Calculated properties

formula & case & method & remark & result \\
\hline
solid Ti(C6H6NO)2(NMe2)2 (C6H6NO has SMILES Cc1cccc([O-])n1) & molecular crystal, space group P-1, 2 formula units per primitive cell & r2SCAN-D4//rev-vdW-DF2 & the same calculation in rev-vdW-DF2 missed its lab check on differences between like compounds & vibrationless sublimation energy Δ$_{sub}$E at 0 K 119.1 kJ mol⁻¹; subl. enthalpy (298 K, ΔE$_{static}$ − 2RT approximation) 114.1 kJ mol⁻¹; D4 dispersion correction to the static sublimation energy 79.3 kJ mol⁻¹ \\
solid Ir(C5Me5)(cod) & molecular crystal, space group P21/c, 4 formula units per primitive cell, hypothetical packing copied from the Co analogue & rev-vdW-DF2 & this method missed its lab check on differences between like compounds; this functional's sublimation energies depend on the pseudopotentials & vibrationless sublimation energy Δ$_{sub}$E at 0 K 112.6 kJ mol⁻¹; subl. enthalpy (298 K, ΔE$_{static}$ − 2RT approximation) 107.7 kJ mol⁻¹; cohesive energy of the crystal relative to unrelaxed molecules 115.1 kJ mol⁻¹; energy change upon gas-phase geometry optimization of a molecule extracted from the crystal -2.5 kJ mol⁻¹ \\
the sublimation 2 NbOCl3(s) → Nb2Cl6O2(g) & chain structure, space group P-421m, 4 formula units per primitive cell & r2SCAN-D4//rev-vdW-DF2 & the same calculation in rev-vdW-DF2 missed its lab check on differences between like compounds & vibrationless sublimation energy Δ$_{sub}$E at 0 K 172.5 kJ mol⁻¹; heat of sublimation at 298 K 168.7 kJ mol⁻¹ \\
solid Ga(C9H21Sb)(tBu)3 (C9H21Sb has SMILES C[CH](C)[Sb]([CH](C)C)[CH](C)C) & molecular crystal, space group P21/c, 4 formula units per primitive cell & r2SCAN+rVV10//rev-vdW-DF2 & the same calculation in rev-vdW-DF2 missed its lab check on differences between like compounds & vibrationless sublimation energy Δ$_{sub}$E at 0 K 139.3 kJ mol⁻¹; subl. enthalpy (298 K, ΔE$_{static}$ − 2RT approximation) 134.3 kJ mol⁻¹ \\
Fe(CO)$_5$(cr) & molecular crystal, space group C2/c, 2 formula units per primitive cell & r2SCAN+rVV10//rev-vdW-DF2 & the same calculation in rev-vdW-DF2 missed its lab check on differences between like compounds & vibrationless sublimation energy Δ$_{sub}$E at 0 K 64.6 kJ mol⁻¹; heat of sublimation at 298 K 59.7 kJ mol⁻¹ \\
solid Ga2(C11H19N2)(OMe)(Me)4 (C11H19N2 has SMILES CC(C)(C)c1cc(C(C)(C)C)[n-]n1) & molecular crystal, space group P21/c, 4 formula units per primitive cell & r2SCAN+rVV10//rev-vdW-DF2 & the same calculation in rev-vdW-DF2 missed its lab check on differences between like compounds & vibrationless sublimation energy Δ$_{sub}$E at 0 K 132.7 kJ mol⁻¹; subl. enthalpy (298 K, ΔE$_{static}$ − 2RT approximation) 127.7 kJ mol⁻¹ \\
the sublimation Mg2(dmamp)2(acac)2(s) → Mg2(dmamp)2(acac)2(g) & molecular crystal, space group P-1, 1 formula unit per primitive cell & r2SCAN-D4//rev-vdW-DF2 & the same calculation in rev-vdW-DF2 missed its lab check on differences between like compounds & vibrationless sublimation energy Δ$_{sub}$E at 0 K 133.4 kJ mol⁻¹; heat of sublimation at 298 K 128.4 kJ mol⁻¹; D4 dispersion correction to the static sublimation energy 94.9 kJ mol⁻¹ \\
solid Fe(C5H4Me)2 & molecular crystal, space group P21/c, 4 formula units per primitive cell & r2SCAN-D4//rev-vdW-DF2 & the same calculation in rev-vdW-DF2 missed its lab check on differences between like compounds & vibrationless sublimation energy Δ$_{sub}$E at 0 K 83.8 kJ mol⁻¹; subl. enthalpy (298 K, ΔE$_{static}$ − 2RT approximation) 78.8 kJ mol⁻¹; D4 dispersion correction to the static sublimation energy 52.8 kJ mol⁻¹ \\
solid C4H9F3Si (SMILES C[Si](C)(C)C(F)(F)F) & molecular crystal, space group P21/m, 2 formula units per primitive cell & r2SCAN+rVV10//rev-vdW-DF2 & the same calculation in rev-vdW-DF2 missed its lab check on differences between like compounds & vibrationless sublimation energy Δ$_{sub}$E at 0 K 58.0 kJ mol⁻¹; heat of sublimation at 298 K 52.9 kJ mol⁻¹ \\
solid Sn(C6H12NS2)2(C4H9)2 (C6H12NS2 has SMILES CCCCN(C)C(=S)[S-], C4H9 has SMILES [CH2-]CCC) & molecular crystal, space group C2/c, 2 formula units per primitive cell & PBE0-D4//rev-vdW-DF2 & the same calculation in rev-vdW-DF2 missed its lab check on differences between like compounds & vibrationless sublimation energy Δ$_{sub}$E at 0 K 167.9 kJ mol⁻¹; heat of sublimation at 298 K 165.0 kJ mol⁻¹; D4 dispersion correction to the static sublimation energy 178.7 kJ mol⁻¹ \\
solid Mn(C5H4tBu)2 & molecular crystal, space group P21/c, 2 formula units per primitive cell & PBE0-D4//rev-vdW-DF2 & the same calculation in rev-vdW-DF2 missed its lab check on differences between like compounds & vibrationless sublimation energy Δ$_{sub}$E at 0 K 93.6 kJ mol⁻¹; subl. enthalpy (298 K, ΔE$_{static}$ − 2RT approximation) 88.6 kJ mol⁻¹; D4 dispersion correction to the static sublimation energy 111.4 kJ mol⁻¹ \\
solid Zr(C9H20N3)2Cl2 (C9H20N3 has SMILES CCN=C([N-]C(C)(C)C)N(C)C) & molecular crystal, space group P21/c, 4 formula units per primitive cell, an ordered model of a disordered crystal & r2SCAN-D4//rev-vdW-DF2 & the same calculation in rev-vdW-DF2 missed its lab check on differences between like compounds & vibrationless sublimation energy Δ$_{sub}$E at 0 K 142.6 kJ mol⁻¹; subl. enthalpy (298 K, ΔE$_{static}$ − 2RT approximation) 137.7 kJ mol⁻¹; D4 dispersion correction to the static sublimation energy 86.2 kJ mol⁻¹ \\
sublimation Zr2(NMe2)8(s) → Zr2(NMe2)8(g) & molecular crystal, space group C2/c, 2 formula units per primitive cell, hypothetical packing copied from the Hf analogue & PBE0-D4//rev-vdW-DF2 & the same calculation in rev-vdW-DF2 missed its lab check on differences between like compounds & vibrationless sublimation energy Δ$_{sub}$E at 0 K 112.9 kJ mol⁻¹; heat of sublimation at 298 K 109.9 kJ mol⁻¹; D4 dispersion correction to the static sublimation energy 132.4 kJ mol⁻¹ \\
solid Ir(C5Me5)(allyl)(C2F5) (C2F5 has SMILES F[C-](F)C(F)(F)F) & molecular crystal, space group P-1, 4 formula units per primitive cell & PBE0-D4//rev-vdW-DF2 & the same calculation in rev-vdW-DF2 missed its lab check on differences between like compounds & vibrationless sublimation energy Δ$_{sub}$E at 0 K 102.4 kJ mol⁻¹; subl. enthalpy (298 K, ΔE$_{static}$ − 2RT approximation) 97.4 kJ mol⁻¹; D4 dispersion correction to the static sublimation energy 101.2 kJ mol⁻¹ \\
solid Ti(C9H7)(NMe2)Cl2 (C9H7 has SMILES c1cc[c-]2cccc2c1) & molecular crystal, space group P212121, 4 formula units per primitive cell & PBE0-D4//rev-vdW-DF2 & the same calculation in rev-vdW-DF2 missed its lab check on differences between like compounds & vibrationless sublimation energy Δ$_{sub}$E at 0 K 108.3 kJ mol⁻¹; subl. enthalpy (298 K, ΔE$_{static}$ − 2RT approximation) 103.3 kJ mol⁻¹; D4 dispersion correction to the static sublimation energy 102.3 kJ mol⁻¹ \\
sublimation Zn4(OCH2tBu)4(Et)4(s) → Zn4(OCH2tBu)4(Et)4(g) & molecular crystal, space group P42/n, 2 formula units per primitive cell & r2SCAN+rVV10//rev-vdW-DF2 & the same calculation in rev-vdW-DF2 missed its lab check on differences between like compounds & vibrationless sublimation energy Δ$_{sub}$E at 0 K 181.6 kJ mol⁻¹; heat of sublimation at 298 K 179.8 kJ mol⁻¹ \\
solid Ga(C14H26N3)(Me)2 (C14H26N3 has SMILES CC(C)(C)NCc1ccc(CNC(C)(C)C)[n-]1) & molecular crystal, space group P-1, 2 formula units per primitive cell, hypothetical packing copied from the Al analogue & r2SCAN-D4//rev-vdW-DF2 & the same calculation in rev-vdW-DF2 missed its lab check on differences between like compounds & vibrationless sublimation energy Δ$_{sub}$E at 0 K 128.3 kJ mol⁻¹; subl. enthalpy (298 K, ΔE$_{static}$ − 2RT approximation) 123.4 kJ mol⁻¹; D4 dispersion correction to the static sublimation energy 76.5 kJ mol⁻¹ \\
sublimation 1/2 Zn2(C7H12NS2)4(s) → ZnC14H24N2S4(g) (C7H12NS2 has SMILES CC1CCN(C(=S)[S-])CC1) & molecular crystal, space group P-1, 1 formula unit per primitive cell & rev-vdW-DF2 & this method missed its lab check on differences between like compounds; this functional's sublimation energies depend on the pseudopotentials & vibrationless sublimation energy Δ$_{sub}$E at 0 K 176.0 kJ mol⁻¹; subl. enthalpy (298 K, ΔE$_{static}$ − 2RT approximation) 171.0 kJ mol⁻¹ \\
solid Ir(cod)(C5H6B) (C5H6B has SMILES B1C=CC=C[CH-]1) & molecular crystal, space group P21/c, 4 formula units per primitive cell, hypothetical packing copied from the Rh analogue, an ordered model of a disordered crystal & PBE0-D4//rev-vdW-DF2 & the same calculation in rev-vdW-DF2 missed its lab check on differences between like compounds & vibrationless sublimation energy Δ$_{sub}$E at 0 K 90.3 kJ mol⁻¹; subl. enthalpy (298 K, ΔE$_{static}$ − 2RT approximation) 85.3 kJ mol⁻¹; D4 dispersion correction to the static sublimation energy 106.5 kJ mol⁻¹ \\
solid Ti(C14H19)Cl3 (C14H19 has SMILES CC1=C(C)C(C)c2c1c(C)[c-](C)c2C) & molecular crystal, space group P212121, 4 formula units per primitive cell & r2SCAN-D4//rev-vdW-DF2 & the same calculation in rev-vdW-DF2 missed its lab check on differences between like compounds & vibrationless sublimation energy Δ$_{sub}$E at 0 K 109.5 kJ mol⁻¹; subl. enthalpy (298 K, ΔE$_{static}$ − 2RT approximation) 104.6 kJ mol⁻¹; D4 dispersion correction to the static sublimation energy 66.2 kJ mol⁻¹ \\
sublimation 2 Al(tmeda)H3(s) → Al2C12H38N4(g) & chain structure, space group P21/c, 4 formula units per primitive cell & PBE0-D4//rev-vdW-DF2 & the same calculation in rev-vdW-DF2 missed its lab check on differences between like compounds & vibrationless sublimation energy Δ$_{sub}$E at 0 K 158.5 kJ mol⁻¹; heat of sublimation at 298 K 152.4 kJ mol⁻¹ \\
the sublimation Sn3(Me)6S3(s) → Sn3(Me)6S3(g) & molecular crystal, space group P43212, 4 formula units per primitive cell & PBE0-D4//rev-vdW-DF2 & the same calculation in rev-vdW-DF2 missed its lab check on differences between like compounds & vibrationless sublimation energy Δ$_{sub}$E at 0 K 120.9 kJ mol⁻¹; subl. enthalpy (298 K, ΔE$_{static}$ − 2RT approximation) 116.0 kJ mol⁻¹; D4 dispersion correction to the static sublimation energy 134.7 kJ mol⁻¹ \\
solid Ni(C4H7N2O2)2 (C4H7N2O2 has SMILES CC(=N[O-])C(C)=NO) & molecular crystal, space group C2/c & PBE0-D4//rev-vdW-DF2 & the same calculation in rev-vdW-DF2 missed its lab check on differences between like compounds; the crystal has an imaginary mode & vibrationless sublimation energy Δ$_{sub}$E at 0 K 140.2 kJ mol⁻¹; heat of sublimation at 298 K 134.1 kJ mol⁻¹; D4 dispersion correction to the static sublimation energy 134.2 kJ mol⁻¹ \\
solid Zr(C5H4Me)2Cl2 & molecular crystal, space group Pnma, 4 formula units per primitive cell, hypothetical packing copied from the Hf analogue & PBE0-D4//rev-vdW-DF2 & the same calculation in rev-vdW-DF2 missed its lab check on differences between like compounds & vibrationless sublimation energy Δ$_{sub}$E at 0 K 106.3 kJ mol⁻¹; heat of sublimation at 298 K 101.2 kJ mol⁻¹; D4 dispersion correction to the static sublimation energy 101.0 kJ mol⁻¹ \\